Simulation summary

Calculations on CoMn5O12 [C2/m] with HSE06 yield a size of the largest magnetic moment inside any manganese atomic sphere of 2.69 μ_B and a size of the largest magnetic moment inside any cobalt atomic sphere of 1.13 μ_B.